Computed values

According to r2SCAN+rVV10, monoclinic (P21/c) Hf0.25Zr0.75O2 with Mg on 6.25% of the cation sites and compensating vacancies on 3.12% of the O sites (stress-free, one quasi-random Zr23Hf7Mg2O62 cell) has a mean net Bader charge of Mg of 1.77 e, a mean net Bader charge of Zr of 2.67 e, a mean net Bader charge of Hf of 2.72 e and a mean net Bader charge of O of -1.36 e.